BEEF-vdW predicts that wurtzite boron arsenide [#186] ((10-10) in-plane biaxial strain of +0.5%) has an E_strained − E_unstrained of 0.718 meV atom⁻¹ and a mean in-plane stress (negative in compression) of 1.685 GPa.
DFT-PBEsol gives ZnSeF [#5] ((001) in-plane biaxial strain of +2.4%) an E_strained − E_unstrained of 3.900 meV atom⁻¹ and a mean in-plane stress (negative in compression) of 1.208 GPa.
DFT-r2SCAN gives CaSn2S3 [I4/mmm] (+1.5% uniaxial strain along [100]) an E_strained − E_unstrained of 1.177 meV atom⁻¹ and a uniaxial normal stress (compression negative) of 1.150 GPa.
DFT-PBEsol predicts that SnHfO3 [#160] ((0001) in-plane biaxial strain of -4.5%) has an E_strained − E_unstrained of 54.28 meV atom⁻¹ and a mean in-plane stress (negative in compression) of -13.79 GPa.